First-principles data

Ba4HgGa in P4/mmm by DFT-r2SCAN => logarithmic mean energy of the phonons that couple in r2SCAN 7.3 meV, product of λ and the phonons' mean square energy in r2SCAN 24 meV²
ErTa4C5 in R-3m by DFT-r2SCAN => logarithmic mean energy of the phonons that couple in r2SCAN 20.2 meV, London penetration depth without defects in r2SCAN 52 nm, coherence length without defects in r2SCAN 50 nm, spread of the superconducting gap over the Fermi surface in r2SCAN 40 %, product of λ and the phonons' mean square energy in r2SCAN 1191 meV², depairing current density without defects 74 MA/cm²
CaBe2Ge2-type YIr2Si2 by DFT-r2SCAN => logarithmic mean energy of the phonons that couple in r2SCAN 13.3 meV, London penetration depth without defects 60 nm, coherence length without defects in r2SCAN 229 nm, spread of the superconducting gap over the Fermi surface in r2SCAN 42 %, product of λ and the phonons' mean square energy in r2SCAN 254 meV²
Nb4CoCu in P4/mcc by DFT-r2SCAN => logarithmic mean energy of the phonons that couple in r2SCAN 15.5 meV, London penetration depth without defects in r2SCAN 86 nm, coherence length without defects 17 nm, spread of the superconducting gap over the Fermi surface in r2SCAN 32 %, product of λ and the phonons' mean square energy in r2SCAN 297 meV²
LiNb2Se4 in P-3m1 by DFT-r2SCAN => logarithmic mean energy of the phonons that couple in r2SCAN 13.5 meV, London penetration depth without defects in r2SCAN 118 nm, coherence length without defects in r2SCAN 23 nm, spread of the superconducting gap over the Fermi surface in r2SCAN 49 %, product of λ and the phonons' mean square energy in r2SCAN 269 meV²
TiTc in Pm-3m by DFT-r2SCAN => logarithmic mean energy of the phonons that couple in r2SCAN 21.7 meV, London penetration depth without defects in r2SCAN 31 nm, coherence length without defects in r2SCAN 707 nm, spread of the superconducting gap over the Fermi surface in r2SCAN 41 %, product of λ and the phonons' mean square energy in r2SCAN 262 meV², thermodynamic critical field at 0 K 12 mT
rhodium dihydride in Fm-3m by DFT-r2SCAN => logarithmic mean energy of the phonons that couple in r2SCAN 34.2 meV, London penetration depth without defects in r2SCAN 40 nm, coherence length without defects in r2SCAN 2515 nm, product of λ and the phonons' mean square energy in r2SCAN 1742 meV²
Sc6TlPbC2 in Fm-3m by DFT-r2SCAN => logarithmic mean energy of the phonons that couple in r2SCAN 30.3 meV, product of λ and the phonons' mean square energy 179 meV²
BaCd in Pm-3m by DFT-r2SCAN => logarithmic mean energy of the phonons that couple in r2SCAN 6.5 meV, London penetration depth without defects in r2SCAN 52 nm, coherence length without defects in r2SCAN 1992 nm, product of λ and the phonons' mean square energy 25 meV²
LiRh3H8 in Pm-3m by DFT-r2SCAN => logarithmic mean energy of the phonons that couple in r2SCAN 27.1 meV, London penetration depth without defects in r2SCAN 76 nm, coherence length without defects in r2SCAN 7 nm, spread of the superconducting gap over the Fermi surface in r2SCAN 61 %, product of λ and the phonons' mean square energy in r2SCAN 5584 meV²
rock-salt SnAs in Fm-3m by DFT-r2SCAN => logarithmic mean energy of the phonons that couple in r2SCAN 13.6 meV, London penetration depth without defects in r2SCAN 28 nm, coherence length without defects in r2SCAN 827 nm, spread of the superconducting gap over the Fermi surface in r2SCAN 27 %, product of λ and the phonons' mean square energy in r2SCAN 115 meV²
PbNbS2 in P-6m2 by DFT-r2SCAN => logarithmic mean energy of the phonons that couple in r2SCAN 13.6 meV, product of λ and the phonons' mean square energy in r2SCAN 168 meV²
SrAlSi in P-6m2 by DFT-r2SCAN => logarithmic mean energy of the phonons that couple in r2SCAN 13.7 meV, London penetration depth without defects in r2SCAN 65 nm, coherence length without defects in r2SCAN 100 nm, spread of the superconducting gap over the Fermi surface in r2SCAN 62 %, product of λ and the phonons' mean square energy in r2SCAN 236 meV²
Li2MgB2 in P-6m2 by DFT-r2SCAN => logarithmic mean energy of the phonons that couple in r2SCAN 45.3 meV, London penetration depth without defects in r2SCAN 46 nm, coherence length without defects in r2SCAN 454 nm, spread of the superconducting gap over the Fermi surface in r2SCAN 256 %, product of λ and the phonons' mean square energy in r2SCAN 1712 meV²
AuTl2 in I4/mcm by DFT-r2SCAN => logarithmic mean energy of the phonons that couple in r2SCAN 3.6 meV, London penetration depth without defects in r2SCAN 54 nm, coherence length without defects in r2SCAN 206 nm, spread of the superconducting gap over the Fermi surface in r2SCAN 15 %, product of λ and the phonons' mean square energy in r2SCAN 24 meV²
CaPdH2 in P4/mmm by DFT-r2SCAN => logarithmic mean energy of the phonons that couple in r2SCAN 40.7 meV, London penetration depth without defects in r2SCAN 39 nm, coherence length without defects in r2SCAN 1427 nm, spread of the superconducting gap over the Fermi surface in r2SCAN 123 %, product of λ and the phonons' mean square energy in r2SCAN 2180 meV²
La3Mg2Ag3Cd in Amm2 by DFT-r2SCAN => logarithmic mean energy of the phonons that couple in r2SCAN 8.5 meV, London penetration depth without defects in r2SCAN 79 nm, coherence length without defects in r2SCAN 106 nm, spread of the superconducting gap over the Fermi surface in r2SCAN 21 %, product of λ and the phonons' mean square energy in r2SCAN 82 meV², thermodynamic critical field at 0 K 30 mT
NaCaPdH6 in F-43m by DFT-r2SCAN => logarithmic mean energy of the phonons that couple in r2SCAN 70.2 meV, London penetration depth without defects in r2SCAN 74 nm, coherence length without defects in r2SCAN 77 nm, spread of the superconducting gap over the Fermi surface in r2SCAN 12 %, product of λ and the phonons' mean square energy in r2SCAN 7161 meV², thermodynamic critical field at 0 K 45 mT
Th2CH3 in P-3m1 by DFT-r2SCAN => logarithmic mean energy of the phonons that couple in r2SCAN 22.1 meV, London penetration depth without defects 66 nm, coherence length without defects in r2SCAN 22 nm, spread of the superconducting gap over the Fermi surface in r2SCAN 26 %, product of λ and the phonons' mean square energy in r2SCAN 1533 meV²
Li5Tl2 in R-3m by DFT-r2SCAN => logarithmic mean energy of the phonons that couple in r2SCAN 9.8 meV, London penetration depth without defects in r2SCAN 43 nm, coherence length without defects in r2SCAN 568 nm, spread of the superconducting gap over the Fermi surface in r2SCAN 30 %, product of λ and the phonons' mean square energy in r2SCAN 241 meV², thermodynamic critical field at 0 K 11 mT
ScCuCd in P-62m by DFT-r2SCAN => logarithmic mean energy of the phonons that couple in r2SCAN 11.9 meV, London penetration depth without defects in r2SCAN 56 nm, coherence length without defects in r2SCAN 627 nm, product of λ and the phonons' mean square energy in r2SCAN 119 meV², thermodynamic critical field at 0 K 7 mT
ScZr in P4/mmm by DFT-r2SCAN => logarithmic mean energy of the phonons that couple in r2SCAN 12.9 meV, London penetration depth without defects in r2SCAN 72 nm, coherence length without defects in r2SCAN 46 nm, spread of the superconducting gap over the Fermi surface in r2SCAN 44 %, product of λ and the phonons' mean square energy in r2SCAN 170 meV², thermodynamic critical field at 0 K 79 mT
C15 CaRh2 by DFT-r2SCAN => logarithmic mean energy of the phonons that couple in r2SCAN 11.0 meV, London penetration depth without defects in r2SCAN 68 nm, coherence length without defects in r2SCAN 8 nm, spread of the superconducting gap over the Fermi surface in r2SCAN 19 %, product of λ and the phonons' mean square energy in r2SCAN 259 meV²
Zr4Ni4Sn3Sb in P-43m by DFT-r2SCAN => logarithmic mean energy of the phonons that couple in r2SCAN 21.1 meV, product of λ and the phonons' mean square energy 73 meV²
Nb2MoSi2 in P4/mbm by DFT-r2SCAN => logarithmic mean energy of the phonons that couple in r2SCAN 21.5 meV, London penetration depth without defects in r2SCAN 64 nm, coherence length without defects in r2SCAN 158 nm, spread of the superconducting gap over the Fermi surface in r2SCAN 26 %, product of λ and the phonons' mean square energy in r2SCAN 346 meV²
SrAuAl in Pnma by DFT-r2SCAN => logarithmic mean energy of the phonons that couple in r2SCAN 10.7 meV, product of λ and the phonons' mean square energy 90 meV²
CaSiH in Cmcm by DFT-r2SCAN => logarithmic mean energy of the phonons that couple in r2SCAN 19.0 meV, London penetration depth without defects in r2SCAN 59 nm, coherence length without defects in r2SCAN 271 nm, spread of the superconducting gap over the Fermi surface in r2SCAN 74 %, product of λ and the phonons' mean square energy in r2SCAN 628 meV²
Ti5ON4 in R-3m by DFT-r2SCAN => logarithmic mean energy of the phonons that couple in r2SCAN 22.7 meV, London penetration depth without defects 49 nm, coherence length without defects in r2SCAN 11 nm, spread of the superconducting gap over the Fermi surface in r2SCAN 37 %, product of λ and the phonons' mean square energy in r2SCAN 1397 meV²
Ca2AgAl7 in P4mm by DFT-r2SCAN => logarithmic mean energy of the phonons that couple in r2SCAN 20.1 meV, product of λ and the phonons' mean square energy in r2SCAN 151 meV²
La4Bi3Te in Pm-3m by DFT-r2SCAN => logarithmic mean energy of the phonons that couple in r2SCAN 11.2 meV, product of λ and the phonons' mean square energy in r2SCAN 27 meV²
Li5Si2 in R-3m by DFT-r2SCAN => logarithmic mean energy of the phonons that couple in r2SCAN 25.4 meV, product of λ and the phonons' mean square energy in r2SCAN 265 meV²
Nb4CuBe in P4/mcc by DFT-r2SCAN => logarithmic mean energy of the phonons that couple in r2SCAN 16.6 meV, London penetration depth without defects in r2SCAN 77 nm, coherence length without defects 115 nm, spread of the superconducting gap over the Fermi surface in r2SCAN 44 %, product of λ and the phonons' mean square energy in r2SCAN 234 meV²